Simulation summary

When the O-transfer step from adsorbed RuO4 to the Ru(0001) surface, RuO4* → RuO3* + O* is calculated with RPBE//rev-vdW-DF2 (remark: this method puts whole depositions too far uphill), the reaction energy relative to isolated adsorbed species, without coadsorbate interactions is -1.35 eV.
We ran ωB97M-V//ωB97X-D3(BJ) on vapor-phase CF3OCHF2 splitting into neutral CF3O and CHF2 fragments (parent molecule: difluoromethyl trifluoromethyl ether) (remark: not checked against measurements) and found that its BDE(0 K) is 4.51 eV.